Simulation summary

CaAl4O7 [C2/c, monoclinic] by SCAN => calculated bandgap 4.57 eV
Nb5SbO6 [I4/mmm, tetragonal] by GGA-PBEsol => volume per atom 13.0 Å³ per atom
Ga3Al3P5As [P3m1, trigonal], neutral point defect V_Ga (site 3 of 3), periodic cell with 36 atoms by LDA (remark: doubtful) => net magnetic moment of the simulation cell (spin only) 0.000 Bohr magnetons, largest single-site spin moment (m_max) 0.000 Bohr magnetons
NbW3S8 [P-6m2] by PBE+D3(BJ) => a 3.187 Å, c lattice constant 24.08 Å
löllingite (FeAs2), (010) surface, t_film = 15.0 Å by GGA-PBEsol (remark: doubtful) => calculated bandgap 0.00 eV; vs observed: bulk FeAs2 (Pnnm): band gap = 0.22 eV (298 K)
Li6AgZn [R-3m, rhombohedral], neutral point defect Li_i, periodic cell with 32 atoms by GGA-PBEsol => electronic density of states near the Fermi level (within about 0.4 eV) 0.400 states/eV per atom
BaCrO2 [P4/mmm, tetragonal], point defect In_Cr, substituted fraction x = 1/8 by PBEsol+U => net magnetic moment of the simulation cell (spin only) 3 Bohr magnetons, largest single-site spin moment (m_max) 3.503 Bohr magnetons
Cu2ZnO4 [Fddd, orthorhombic], point defect Cd_Cu, substituted fraction x = 1/8 by GGA-PBE => substitutional energy 0.36 eV